formula	space group	system	method	result	lab value
orthorhombic Cs2Ag2ZrTe4	No. 21	-	r²SCAN+rVV10	energy above competing phases -42 meV/atom	-
orthorhombic LuRe2BC	No. 63	-	LDA	formation energy -0.4 eV/atom	-
monoclinic Cu2Si2S5	No. 5	-	HSE06	calculated band gap 3.0 eV	-
cubic HfPd3	No. 221	-	r2SCAN	density 13.10 g/cm³; energy above competing phases 16 meV/atom; cohesive energy 5.53 eV/atom; states at Fermi level 0.13 per eV per atom	-
trigonal YCuSe2	No. 156	-	HSE06	calculated band gap 2.0 eV	-
SiO2: α-quartz with 1 C and 2 H added, in charge state +2, structure 613c51	-	-	r2SCAN	energy from the start -4.60 eV	-
NaCuNi2O6	C2/m	-	a learned potential, on a structure that the potential relaxed and DFT didn't	volume by a learned potential, on a structure that it relaxed and DFT didn't 11.69 Å³ per atom; formation energy by a learned potential, on a structure that it relaxed and DFT didn't -0.929 eV per atom; energy above rivals by a learned potential, on a structure that it relaxed and DFT didn't 82 meV per atom	-
hexagonal Os3B4	No. 194	-	r2SCAN	formation energy -0.3 eV/atom	-
monoclinic TlBiCl6	No. 12	-	vdW-DF3-opt2	magnetic moment 0.0 μB/atom	-
hexagonal KI (potassium iodide)	No. 194	-	r²SCAN+rVV10	density 3.18 g/cm³; energy above competing phases 38 meV/atom; cohesive energy 2.84 eV/atom	KI (Fm-3m): cohesive energy = 2.7 eV per atom; KI (cubic, Fm-3m): density = 3.13 g/cm³ (specific gravity)
tetragonal Pa2NiGa4Te2	No. 139	-	r2SCAN	volume 22 Å³/atom	-
cubic Ba2PdH	No. 227	-	r2SCAN	formation energy -0.5 eV/atom	-
orthorhombic ZrIrZn	No. 62	-	r2SCAN	calculated band gap 0.0 eV	-
trigonal Na2ZrAs2	No. 164	-	r2SCAN	calculated least direct gap 0.64 eV	-
CdGa4Te8	P-42m	-	r2SCAN	calculated band gap 0.0 eV	-
tetragonal Mg3Pt4Zn	No. 123	-	r2SCAN	volume 15 Å³/atom	-
monoclinic YBiO4	No. 13	-	r²SCAN+rVV10	magnetic moment 0.0 μB/atom	-
Ru3Sn on the Ru(0001) substrate at a temperature of 200 °C and a pressure of 100 Pa	-	-	our DFT code (PBE)	lowest exchange energy with the second layer 2.41 eV; barrier of O + H 1.52 eV; barrier of OH + H 0.97 eV; log10 of the cleaning time in seconds 2.34	-
germanium containing 10^20.35 gallium atoms per cm³ as grown in a 10^−3.5 bar hydrogen ambient at 450 °C	-	-	VASP (PBEsol with hybrid band edges)	log10 of the holes per cm³ 20.35	-
tetragonal ZrAu2	No. 139	-	r2SCAN	density 14.31 g/cm³; energy above competing phases -36 meV/atom; cohesive energy 4.82 eV/atom; states at Fermi level 0.34 per eV per atom	-
cubic Laves phase LaMg2	-	ion: H, by: interstitial	the learned potential PET-MAD (on structures that it relaxed and DFT didn't)	migration barrier for interstitial H, by a learned potential 0.18 eV; migration barrier for interstitial H in all three directions, by a learned potential 0.18 eV	-
Y2Mg2Nb3B12	R-3m	-	r2SCAN	density 5.19 g/cm³; energy above competing phases 29 meV/atom; cohesive energy 6.19 eV/atom; states at Fermi level 0.18 per eV per atom	-
trigonal Zr3Cu2As2Te2	No. 164	-	PBEsol, with faces that PET-OMat relaxed and DFT didn't	formation energy of a 5 nm particle, from slabs that a learned potential alone relaxed -0.543 eV per atom	-
B2 RuGa	No. 221	-	PBE	density 10.22 g/cm³; energy above competing phases 22 meV/atom; cohesive energy 4.96 eV/atom; states at Fermi level 0.96 per eV per atom	-
triclinic NbTe2I2	No. 2	-	HSE06+D3	calculated least direct gap 1.02 eV; density 6.55 g/cm³; energy above competing phases 15 meV/atom	-
CsCaBiF6	P21/m	-	PBE	formation energy -3.0 eV/atom	-
NiPdO4	P2/c	-	r2SCAN	magnetic moment 0.0 μB/atom	-
orthorhombic Mo3O2S7	No. 38	-	an optimally tuned hybrid with spin-orbit coupling	calculated band gap 2.0 eV	-
Rb2PtH6	P63mc	-	r2SCAN	magnetic moment 0.0 μB/atom	-
tetragonal UNiC2	No. 129	-	r2SCAN	largest atomic moment 1.01 μB; magnetisation 0.47 T; size of the spin polarisation at Fermi level 38 %	-
H in Pd with 1000 ppm vacancies at 150 °C	-	-	VASP (PBEsol)	migration barrier 0.318 eV; trap's binding energy 0.182 eV; log10 of the apparent D in m²/s -10.56	-
alpha-MgPd3	No. 139	interstitial boron atom (B_i)	r2SCAN	binding energy of one added B atom 1.67 eV; volume that one added B atom takes up 9.3 Å³; change of the cell's net moment with one B atom added 0.00 μB	-